Calculated properties

| Formula | Symmetry | System | Method | Result |
|---|---|---|---|---|
| GdGaSn2 | P4/mmm | (112) surface | r²SCAN | surface energy 0.69 J/m² |
| aluminum diboride | P6/mmm | - | r²SCAN | net magnetization 0.00 μ_B/atom |
| gold(III) phosphate | C2/c | - | r²SCAN | net magnetization 0.00 μ_B/atom |
| CaRh5P3 | Cmcm | (001) surface | r²SCAN | work function φ 3.47 eV |
| LiBH3 | C2/m | (110)-oriented surface | r2SCAN+rVV10 | surface energy 0.25 J/m² |
| La3Ca5Se8 | R-3m | - | r²SCAN | enthalpy of formation -2.25 eV/atom |
| strontium thiocyanate | C2/c | - | r²SCAN | calculated density 2.52 g/cm3; energy above the lowest-energy combination of other phases 144 meV/atom; atomization energy per atom 5.21 eV/atom |
| RhLaGe2 | Cmcm | - | r2SCAN+rVV10 | net magnetization 0.00 μ_B/atom |